formula	case	theory	remark	initial-state chemical shift of the Zn 1s binding energy from its mean in the defect-free film [eV]	initial-state ΔBE(Zn 1s) vs. the same atom without the defect [eV]
amorphous InGaZnO₄	Zn atom (bonded to 4 O; to 5 O without the defect; 2.48 Å from the defect) at an O vacancy (charge 0; the missing O was bonded to 3 In and 1 Zn; nearest metals In at 1.5 Å, In at 2.0 Å, In at 2.4 Å, Zn at 2.5 Å and Zn at 3.1 Å)	r²SCAN	not checked against measurements; a learned potential made the glass; with the core hole its sign may differ	0.44	0.42